Relaxed structures from a DFT study of one Ar atom on free-standing monolayer 1H-MoS2 with a hole of one ring (three Mo and three S columns)

They can include metastable forms, forms that only their symmetry keeps from distorting, and reference structures, such as a clean host or a free molecule. Many lattices were held, and may come from another functional. Learned potentials proposed many of the starting structures, and made any amorphous part.

A sheet (24 Mo and 48 S atoms), relaxed in r2SCAN+rVV10:
72
Lattice="14.2902 8.2505 0 -14.2902 8.2505 0 0 0 17" pbc="T T F"
S -3.157 3.607 6.943
S 3.151 3.607 6.947
S -4.772 6.412 6.944
S 4.766 6.412 6.943
S -9.595 9.178 6.946
S -6.358 9.175 6.945
S -3.171 9.166 6.943
S 3.164 9.168 6.944
S 6.351 9.175 6.944
S 9.588 9.179 6.942
S -1.548 11.969 6.949
S 1.541 11.971 6.948
S 0 3.457 6.986
S -6.363 3.672 6.951
S 6.357 3.672 6.952
S -7.991 6.438 6.955
S -1.584 6.363 6.953
S 1.58 6.366 6.951
S 7.988 6.439 6.954
S -0.003 9.158 6.951
S -4.724 11.948 6.952
S 4.718 11.949 6.954
S -2.994 14.768 6.987
S 2.99 14.772 6.992
Mo 3.167 1.827 8.501
Mo -1.557 4.48 8.499
Mo 1.547 4.487 8.499
Mo -4.754 4.577 8.5
Mo 4.749 4.58 8.5
Mo 7.963 4.597 8.5
Mo -6.368 7.337 8.501
Mo -3.174 7.32 8.5
Mo -0.002 7.304 8.5
Mo 3.169 7.321 8.5
Mo 6.363 7.338 8.5
Mo -9.636 7.353 8.503
Mo 9.633 7.358 8.499
Mo -7.955 10.077 8.501
Mo -4.756 10.094 8.501
Mo -1.592 10.097 8.501
Mo 1.585 10.099 8.501
Mo 4.751 10.095 8.501
Mo 7.95 10.077 8.5
Mo 11.115 10.081 8.499
Mo -0.001 12.847 8.502
Mo 6.324 12.848 8.501
Mo -3.115 12.916 8.5
Mo 3.106 12.916 8.502
S 0 3.454 10.009
S -6.362 3.672 10.05
S 6.357 3.674 10.05
S -7.991 6.438 10.049
S -1.584 6.361 10.046
S 1.579 6.365 10.048
S 7.989 6.44 10.046
S -0.004 9.157 10.05
S -4.724 11.948 10.049
S 4.719 11.948 10.049
S -2.992 14.771 10.01
S 2.992 14.77 10.015
S -3.156 3.607 10.055
S 3.15 3.608 10.053
S -4.771 6.411 10.056
S 4.767 6.413 10.057
S -9.595 9.179 10.057
S -6.357 9.175 10.057
S -3.17 9.165 10.057
S 3.164 9.167 10.057
S 6.352 9.175 10.056
S 9.589 9.179 10.056
S -1.55 11.968 10.054
S 1.541 11.969 10.056

A sheet (1 Ar, 24 Mo and 48 S atoms), relaxed in r2SCAN+rVV10:
73
Lattice="14.2902 8.2505 0 -14.2902 8.2505 0 0 0 17" pbc="T T F"
S 0.001 3.459 6.417
S -3.151 3.599 6.373
S 3.152 3.6 6.372
S -7.983 6.437 6.378
S -4.766 6.408 6.369
S -1.581 6.365 6.377
S 1.582 6.366 6.377
S 4.766 6.409 6.368
S 7.983 6.437 6.378
S -11.294 6.53 6.424
S 11.295 6.53 6.425
S -9.588 9.176 6.375
S -6.352 9.174 6.368
S -3.167 9.168 6.369
S 0.001 9.162 6.377
S 3.167 9.17 6.37
S 6.352 9.176 6.368
S 9.589 9.177 6.376
S -7.931 11.92 6.377
S 7.931 11.92 6.378
S -4.719 11.952 6.38
S -1.545 11.972 6.373
S 1.547 11.972 6.373
S 4.719 11.953 6.381
Mo -3.167 1.827 7.93
Mo -1.55 4.486 7.926
Mo 1.552 4.486 7.925
Mo -7.961 4.599 7.927
Mo -4.749 4.574 7.926
Mo 4.749 4.574 7.926
Mo 7.962 4.599 7.926
Mo -9.622 7.347 7.929
Mo -6.362 7.336 7.925
Mo -3.171 7.32 7.924
Mo 0 7.308 7.925
Mo 3.171 7.321 7.925
Mo 6.362 7.337 7.925
Mo 9.622 7.347 7.929
Mo -11.122 10.077 7.929
Mo -7.947 10.075 7.926
Mo -4.754 10.095 7.925
Mo -1.587 10.101 7.927
Mo 1.588 10.102 7.928
Mo 4.754 10.096 7.926
Mo 7.948 10.076 7.927
Mo 0 12.839 7.932
Mo -3.105 12.915 7.93
Mo 3.105 12.916 7.93
S 0.001 3.474 9.44
S -11.274 6.519 9.447
S 11.272 6.516 9.448
S -3.151 3.604 9.482
S 3.152 3.603 9.481
S -6.359 3.671 9.476
S 6.359 3.67 9.475
S -7.98 6.436 9.476
S -4.766 6.409 9.481
S -1.581 6.367 9.472
S 1.582 6.367 9.472
S 4.766 6.409 9.481
S 7.979 6.436 9.476
S -9.586 9.176 9.481
S -6.351 9.174 9.483
S -3.168 9.166 9.481
S 0 9.16 9.476
S 3.168 9.167 9.482
S 6.351 9.174 9.483
S 9.586 9.177 9.482
S -4.722 11.949 9.473
S -1.549 11.968 9.487
S 1.549 11.969 9.487
S 4.722 11.95 9.473
Ar 0.002 16.46 10.632

A sheet (1 Ar, 24 Mo and 48 S atoms), relaxed in r2SCAN+rVV10:
73
Lattice="14.2902 8.2505 0 -14.2902 8.2505 0 0 0 17" pbc="T T F"
S -3.16 3.61 6.944
S 3.145 3.612 6.948
S -4.776 6.414 6.944
S 4.761 6.416 6.943
S -9.601 9.182 6.945
S -6.364 9.177 6.943
S -3.176 9.17 6.942
S 3.16 9.173 6.943
S 6.347 9.179 6.944
S 9.584 9.182 6.944
S -1.555 11.972 6.948
S 1.538 11.974 6.945
S -0.003 3.478 6.986
S -6.366 3.675 6.951
S 6.35 3.675 6.951
S -7.994 6.44 6.952
S -1.59 6.37 6.953
S 1.576 6.376 6.951
S 7.979 6.442 6.953
S -11.297 6.522 6.988
S 11.276 6.514 6.986
S -0.008 9.165 6.95
S -4.733 11.948 6.951
S 4.716 11.953 6.952
Mo -3.178 1.835 8.5
Mo 3.16 1.83 8.5
Mo -1.563 4.49 8.5
Mo 1.543 4.5 8.5
Mo -7.969 4.601 8.5
Mo -4.757 4.58 8.5
Mo 4.744 4.583 8.5
Mo 7.955 4.599 8.5
Mo -6.373 7.34 8.5
Mo -3.179 7.325 8.5
Mo -0.006 7.313 8.5
Mo 3.165 7.327 8.5
Mo 6.357 7.341 8.5
Mo -9.636 7.354 8.5
Mo 9.621 7.359 8.5
Ar 14.234 8.279 8.509
Mo -7.961 10.08 8.5
Mo -4.763 10.096 8.5
Mo -1.597 10.102 8.5
Mo 1.58 10.106 8.5
Mo 4.747 10.099 8.5
Mo 7.945 10.08 8.5
Mo -0.005 12.85 8.5
Mo -3.125 12.915 8.5
Mo 3.103 12.918 8.5
S -0.004 3.48 10.015
S -6.366 3.675 10.049
S 6.35 3.675 10.049
S -7.993 6.441 10.048
S -1.59 6.371 10.046
S 1.576 6.376 10.049
S 7.979 6.442 10.046
S -11.294 6.52 10.014
S 11.275 6.513 10.015
S -0.008 9.164 10.049
S -4.733 11.948 10.049
S 4.716 11.952 10.048
S -3.16 3.611 10.056
S 3.145 3.612 10.052
S -4.775 6.415 10.056
S 4.761 6.416 10.058
S -9.601 9.182 10.055
S -6.364 9.177 10.056
S -3.176 9.17 10.057
S 3.16 9.174 10.056
S 6.347 9.179 10.056
S 9.584 9.182 10.056
S -1.555 11.972 10.052
S 1.538 11.974 10.055
